Compound, System, Theory, Remark, Result
amorphous SiO2 with 4.1 OH per nm², "tricarbonyl(cycloheptatriene)molybdenum adsorbed on a full inhibitor layer of (dimethylamino)trimethylsilane (bound by SiMe3(NMe2) + H* → SiC3H9* + C2H7N; 2.8 per nm²), 1.45 nm² cell", transition-state theory on optB88-vdW//r2SCAN+rVV10, not checked against measurements; one patch of a glass that a learned potential made; the slab has a lower form; with estimated vibrations, "lg(k_des/s⁻¹), molecular desorption, T = 150 °C 9.3; lg(k_des/s⁻¹), molecular desorption, T = 250 °C 11.0; lg(k_des/s⁻¹), molecular desorption, T = 350 °C 12.1"
a-Al2O3 (7.2 OH/nm²), "bis(tert-butylimido)bis(dimethylamido)molybdenum adsorbed on a full inhibitor layer of ethanol (bound by EtOH + OH* → C2H5O* + H2O; 5.4 per nm²), A = 1.11 nm² per cell", transition-state theory on rev-vdW-DF2//r2SCAN+rVV10, not checked against measurements; crowded by its periodic images; one patch of a glass that a learned potential made; the slab has a lower form; with estimated vibrations, "lg(k_des/s⁻¹), molecular desorption, T = 150 °C 11.8"
amorphous HfO2 with 6.7 F per nm², "full inhibitor layer of aniline (bound by aniline → aniline*), 1.19 nm² cell, 3.3 molecules per nm²", transition-state theory on optB88-vdW//r2SCAN+rVV10, r2SCAN+rVV10 missed its lab check on layers' densities and losses; one patch of a glass that a learned potential made; the slab has a lower form, "lg(k_des/s⁻¹), molecular desorption, T = 150 °C 5.7; lg(k_des/s⁻¹), molecular desorption, T = 250 °C 8.0; lg(k_des/s⁻¹), molecular desorption, T = 350 °C 9.5; lg(k_des/s⁻¹), molecular desorption, T = 450 °C 10.6"
clean Ru(0001) surface, "tetrakis(ethylmethylamido)hafnium adsorbed on a full inhibitor layer of butylphosphonic acid (bound by BuPO3H2 → PC4H10O3* + ½ H2; 5.7 per nm²), A = 1.57 nm² per cell", transition-state theory on optB88-vdW//r2SCAN+rVV10, not checked against measurements; the reference layer relaxed to a lower form; with estimated vibrations, "lg(k_des/s⁻¹), molecular desorption, T = 150 °C 9.4; lg(k_des/s⁻¹), molecular desorption, T = 250 °C 11.5; lg(k_des/s⁻¹), molecular desorption, T = 350 °C 12.9"
clean W(110) surface, "tetrakis(dimethylamido)hafnium adsorbed on a full inhibitor layer of acetic acid (bound by AcOH → C2H3O2* + ½ H2; 7.4 per nm²), less one molecule per cell,, A = 1.48 nm² per cell", transition-state theory on optB88-vdW//r2SCAN+rVV10, not checked against measurements; with estimated vibrations, "lg(k_des/s⁻¹), molecular desorption, T = 150 °C 12.0"
clean Mo(110) surface, "Mo(CO)6 adsorbed on a full inhibitor layer of aniline (bound by aniline → C6H6N* + ½ H2; 2.6 per nm²), A = 1.54 nm² per cell", transition-state theory on rev-vdW-DF2//r2SCAN+rVV10, not checked against measurements; with estimated vibrations, "lg(k_des/s⁻¹), molecular desorption, T = 150 °C 12.7"
amorphous Si3N4 with 4.3 NH2 and 4.3 NH per 100 Å² of surface, "WF6 adsorbed on a full inhibitor layer of acetylacetone (enol) (bound by Hacac + NH2* → C5H7O2* + NH3; 3.4 per nm²), less one molecule per cell,, A = 1.16 nm² per cell", transition-state theory on HSE06-D3(BJ)//r2SCAN+rVV10, not checked against measurements; one patch of a glass that a learned potential made; the slab has a lower form; with estimated vibrations, "lg(k_des/s⁻¹), molecular desorption, T = 250 °C 12.8"